Crystal	System	Theory	Remark	¹⁷O quadrupolar coupling constant C_Q [MHz]
am-InGaZnO4	O atom (bonded to 1 In and 2 Ga; 2.60 Å from the defect) at interstitial H (charge -1; as a hydroxyl; nearest metals In at 2.4 Å, Zn at 2.5 Å, Ga at 2.6 Å, Zn at 2.9 Å and In at 3.0 Å)	LAK on r2SCAN geometries	such values missed their lab check; a learned potential made the glass; the structure isn't a minimum in HSE06; it may ionize in a larger cell; metals trap two of the electrons, and in HSE06 such forms are almost never as stable as charge +1	5.95